First-principles data

LiPbAlBi2 intermetallic [Pmmm], (001) biaxial strain, ε_∥ = +3.6%, ε_⊥ = 0 / LDA (remark: doubtful: the k-mesh, or the interpolation on it, may be too coarse) / density of states within about 0.2 eV of the Fermi level 0.570 states/eV per atom
tantalum niobium germanide (Ta3Nb3Ge2) [R32] / PBE / density of states within about 0.2 eV of the Fermi level 1.246 states/eV per atom
Fe2AsI, atomically thin sheet, in-plane uniaxial ε = +1%, ⊥ shortest lattice translation, other dimensions kept constant / rVV10 / density of states within about 0.2 eV of the Fermi level 0.665 states/eV per atom / spin polarisation near the Fermi level 1.06 % / largest spin moment on one atom 2.450 μB
manganese arsenide [P6_3/mmc], lattice parameters set to MnSb values / optB88-vdW / density of states within about 0.2 eV of the Fermi level 0.520 states/eV per atom / mean Fermi velocity 4.938 10⁵ m/s / spin polarisation near the Fermi level 13.66 % / largest spin moment on one atom 3.528 μB [measured: unstrained MnAs (NiAs type, P63/mmc): ordered moment = 2.7 μB (powder, for Mn, 293 K, magnetic form factor extrapolated to zero scattering vector, neutron diffraction)]
copper tin oxide (CuSn3O4) [P4mm] / r2SCAN+rVV10 / density of states within about 0.2 eV of the Fermi level 0.201 states/eV per atom
manganese tin nitride (Mn3SnN) [Pm-3m] / PBE / density of states within about 0.2 eV of the Fermi level 0.829 states/eV per atom / spin polarisation near the Fermi level 5.64 % / largest spin moment on one atom 1.045 μB [measured: Mn3SnN (T1 tetragonal (c/a > 1)): ordered moment = 3.5 μB (for Mn, Mn(III) site, approximate, preliminary data, neutron diffraction)]
titanium niobium germanide (TiNbGe4) [F222] / r²SCAN / density of states within about 0.2 eV of the Fermi level 0.335 states/eV per atom
copper(II) selenide [Fm-3m] / PBE / density of states within about 0.2 eV of the Fermi level 0.493 states/eV per atom / mean Fermi velocity 8.530 10⁵ m/s
Fe4PtNi2 intermetallic [R-3m] / WC / density of states within about 0.2 eV of the Fermi level 1.102 states/eV per atom / spin polarisation near the Fermi level -71.46 % / largest spin moment on one atom 2.795 μB
SnMoTe4 [P3m1] / rev-vdW-DF2 / density of states within about 0.2 eV of the Fermi level 0.628 states/eV per atom
tantalum tungsten carbide (TaWC2) [R-3m], (10-10) biaxial strain, ε_∥ = -4.5%, ε_⊥ = 0 / PBE / density of states within about 0.2 eV of the Fermi level 0.355 states/eV per atom / mean Fermi velocity 7.661 10⁵ m/s / energy relative to the unstrained cell 128.4 meV/atom / mean in-plane stress, positive in tension -46.67 GPa
α-Sn [Fd-3m], at 1 GPa / WC / density of states within about 0.2 eV of the Fermi level 0.059 states/eV per atom
molybdenum vanadium nitride (MoVN2) [P4/mmm], lattice parameters set to NbVN2 values / PBEsol / density of states within about 0.2 eV of the Fermi level 0.818 states/eV per atom / mean Fermi velocity 3.912 10⁵ m/s / spin polarisation near the Fermi level 13.72 % / largest spin moment on one atom 0.350 μB
CsCl-type NbRu / PBE+rVV10L / density of states within about 0.2 eV of the Fermi level 1.513 states/eV per atom / mean Fermi velocity 3.237 10⁵ m/s
alpha-Ti [P63/mmc], +2.4% biaxial strain in the (0001) plane, other dimensions held / PBE / density of states within about 0.2 eV of the Fermi level 1.131 states/eV per atom / energy relative to the unstrained cell 11.09 meV/atom / mean in-plane stress, positive in tension 5.724 GPa
Ga4Se3Te3 [P2/m], lattice parameters set to Al4Se3Te3 values / LDA / density of states within about 0.2 eV of the Fermi level 0.344 states/eV per atom
GeIn2Te4, atomically thin sheet, under an in-plane biaxial strain of +1.5% / PBEsol / density of states within about 0.2 eV of the Fermi level 0.224 states/eV per atom / energy relative to the unstrained cell 3.168 meV/atom / mean in-plane stress, positive in tension 1.428 N/m
hexagonal Sb2Te / LDA (VWN) (remark: doubtful) / density of states within about 0.2 eV of the Fermi level 0.082 states/eV per atom
Pd4GeSi3 [Pm] / PBE / density of states within about 0.2 eV of the Fermi level 0.245 states/eV per atom
C15 HfNi2 [Fd-3m] / rSCAN / density of states within about 0.2 eV of the Fermi level 0.572 states/eV per atom
hafnium tantalum silicide (HfTaSi2) [Pmmm] / PBEsol / density of states within about 0.2 eV of the Fermi level 0.500 states/eV per atom / mean Fermi velocity 5.958 10⁵ m/s
SrMg2Al2 intermetallic [Cm] / PBE / density of states within about 0.2 eV of the Fermi level 0.418 states/eV per atom
MnSiSb2 [P3m1], (0001) in-plane biaxial strain of +1.5% / r²SCAN / density of states within about 0.2 eV of the Fermi level 0.371 states/eV per atom / mean Fermi velocity 5.208 10⁵ m/s / spin polarisation near the Fermi level -26.82 % / largest spin moment on one atom 3.852 μB
B2 WMo [Pm-3m] / vdW-DF-C09 / density of states within about 0.2 eV of the Fermi level 0.514 states/eV per atom / mean Fermi velocity 6.444 10⁵ m/s / shear modulus (Hill average) 145.9 GPa / Young's modulus (Hill average) 378.0 GPa / elastic constant C11 531.6 GPa / elastic constant C12 196.8 GPa
zirconium titanium nitride (ZrTi2N3) [I4/mmm], (001) in-plane biaxial strain of +2% / LDA / density of states within about 0.2 eV of the Fermi level 0.389 states/eV per atom / energy relative to the unstrained cell 16.56 meV/atom / mean in-plane stress, positive in tension 12.70 GPa
antiperovskite Co3GaN / PBEsol / density of states within about 0.2 eV of the Fermi level 0.676 states/eV per atom / spin polarisation near the Fermi level -21.24 % / shear modulus (Hill average) 107.5 GPa / Young's modulus (Hill average) 280.9 GPa / elastic constant C11 432.3 GPa / elastic constant C12 146.4 GPa
bismuth-IV, (001) in-plane biaxial strain of -1% / PBE / density of states within about 0.2 eV of the Fermi level 0.577 states/eV per atom / energy relative to the unstrained cell 1.692 meV/atom / mean in-plane stress, positive in tension -0.684 GPa
ditantalum silicide [I4/mcm] / revPBE / density of states within about 0.2 eV of the Fermi level 0.543 states/eV per atom
NiAg3 intermetallic [Pm-3m], lattice parameters set to PtAg3 values / PBE (remark: doubtful) / density of states within about 0.2 eV of the Fermi level 0.528 states/eV per atom / mean Fermi velocity 4.667 10⁵ m/s
ScTaH2 [Pmmm] / PBEsol / density of states within about 0.2 eV of the Fermi level 0.379 states/eV per atom
SnSiGe2 [P3m1] / PBEsol / density of states within about 0.2 eV of the Fermi level 0.070 states/eV per atom
TiNbCN [R3m] / PBEsol / density of states within about 0.2 eV of the Fermi level 0.348 states/eV per atom / mean Fermi velocity 6.282 10⁵ m/s